Crystal, Symmetry, System, Functional, Remark, Result
H_i near the Al2O3/Al0.25Ga0.75N(0001) interface, -, "5.0 Å into the Al0.25Ga0.75N from interface 2, the N face, (000-1), of Al0.25Ga0.75N against Al2O3, bonded to 1 N at charge +1, bonded to 1 Al + 2 Ga at charge -1", HSE, one site in one model; a metastable level; this method missed its lab check, (0/-1) charge transition level above the VBM of Al0.25Ga0.75N 2.07 eV; (0/-1) charge transition level below the CBM of Al0.25Ga0.75N 1.64 eV; (0/-1) charge transition level above the a-Al2O3 VBM 3.12 eV; (0/-1) charge transition level below the CBM of amorphous Al2O3 2.32 eV
a-SiO2 (4.1 OH/nm²), -, "etch step (*O)2SiF2 + Cl2(g) → (*O)SiClF2 + *OCl (Cl2 breaking the Si-O back bond; once the site has reacted with 1 HF), Si center, neighbors before reaction F (1.57 Å), F (1.58 Å), O (1.60 Å) and O (1.61 Å), scission of the 1.60 Å bond, 1.45 nm² cell", r²SCAN+rVV10, "one patch of a glass that a learned potential made; one site of one small amorphous model; the surface is metastable, as it has a lower form", "ZPE(TS) − ZPE(adsorbed reactant) -0.03 eV; vibrational zero-point correction to the saddle-point energy relative to the infinitely separated reactants -0.01 eV; zero-point energy term in the adsorption energy of the pre-reaction complex 0.02 eV; ΔZPE of reaction, from isolated reactants to product 0.00 eV"
4H-carborundum, P6_3mc, "pair made of a P dopant on a Si site and a Mg dopant on a Si site, 4H polytype, charge +1, spin 1, on the quasi-cubic site of Si and the quasi-cubic site of Si, about C1 symmetry, nucleus: C with 3 Si at 1.83 to 1.84 Å and 1 Mg at 2.10 Å, 3.42 Å from the atom with the most spin", PBEsol on HSE06 geometries, -, A_iso(¹³C) 7.72 MHz; axial component b of the carbon-13 hyperfine tensor (A∥ = a + 2b) 7.71 MHz; spin density integrated over the atom's Voronoi cell 0.174 electrons
ZnO (zinc monoxide), -, "Au dopant on a Zn site, most stable geometry for each charge state", HSE, not checked against measurements, "ΔE_form at ε_vol = -1.5% (hydrostatic), q = +1, E_F at VBM 165 meV; ΔE_form at ε_vol = +1.5% (hydrostatic), q = +1, E_F at VBM -166 meV; ΔE_form (-2% biaxial strain, (001) plane, q = +1, E_F at VBM) 466 meV; ΔE_form (+2% biaxial strain, (001) plane, q = +1, E_F at VBM) -475 meV; formation enthalpy change of the defect in charge state +1 with uniaxial loading along [100] to -1% strain, preferred orientation, Fermi energy at the valence-band edge 57 meV; formation enthalpy change of the defect in charge state +1 with uniaxial loading along [100] to +1% strain, preferred orientation, Fermi energy at the valence-band edge -99 meV"